Cd2GeSe4 (I-4); HSE06; net moment: 0.00 μB per atom
La3HgO2 (P4mm); r2SCAN (remark: the magnetic order is undecided); net moment: 0.13 μB per atom
ordered Ga₀.₅Al₀.₅P (P4̄m2); r2SCAN; net moment: 0.00 μB per atom
La₂ZnNiO₆ (R3̄); r2SCAN; net moment: 0.00 μB per atom
ScPd₆Si₄ (P6̄m2); LDA; net moment: 0.00 μB per atom
Ca3Bi2Te6 (R-3m); r2SCAN; net moment: 0.00 μB per atom
Hf4MoN4 (I4/m); r2SCAN+rVV10; net moment: 0.00 μB per atom
Zr₅Te₄ (I4/m); r2SCAN+rVV10; net moment: 0.00 μB per atom
MgHgS2 (P-4m2); r2SCANh; net moment: 0.00 μB per atom
wolframite-type MgMoO4 (P2/c); r2SCAN+U; net moment: 0.00 μB per atom
Ni₃ZnC (Pm3̄m); r2SCAN; net moment: 0.00 μB per atom
La₂Sc₂O (P4/mmm); r2SCAN+rVV10; net moment: 0.00 μB per atom